According to PBEsol on rescaled r2SCAN geometries (VASP), antimony replacing nitrogen at the intrinsic stacking fault on the (111) plane in AlN (space group F4̄3m, cubic) (charge 0) (remark: not checked against measurements) has a segregation energy at the site closest to the fault plane (negative = bound) of 0.321 eV and a minimum segregation energy among sites near the fault, negative if attractive of -0.137 eV.
According to r2SCAN+rVV10 on rescaled rev-vdW-DF2 geometries, Co/Si-terminated CoSi₂(110) with one Co atom 1.9 Å below the surface replaced by Ta (Ta relaxes off the site) (remark: the same calculation in rev-vdW-DF2 missed its lab check on pure metals; metastable, as the impurity lies lower away from the site; reference state: metastable, as the impurity lies lower away from the site) has an impurity segregation energy, E(this site) − E(same site type 3.8 Å deep) of -0.83 eV.
At the RPBE on r2SCAN geometries level, Pt substituting for Nb at the (112) coherent twin boundary in Nb (space group Im3̄m, cubic) (after sliding sideways from the ideal structure) (remark: not checked against measurements) shows a segregation energy at the site closest to the fault plane (negative = bound) of 0.043 eV.
At the r2SCAN+rVV10 on rescaled rev-vdW-DF2 geometries level, Si/Ti-terminated Ti₅Si₃(0001) with one outermost Si atom replaced by W (remark: the same calculation in rev-vdW-DF2 missed its lab check on pure metals; the slab may have a lower magnetic state; reference state: run without spin, though it may be magnetic) shows an impurity segregation energy, E(this site) − E(same site type 5.1 Å deep) of -0.04 eV.
At the r2SCAN+rVV10 on rescaled rev-vdW-DF2 geometries level, one Pd atom filling a single Si vacancy 3.0 Å beneath the Co/Si-terminated (100) facet of CoSi (remark: the same calculation in rev-vdW-DF2 missed its lab check on pure metals; the slab may have a lower magnetic state) shows an impurity segregation energy, E(this site) − E(same site type 4.4 Å deep) of -0.04 eV.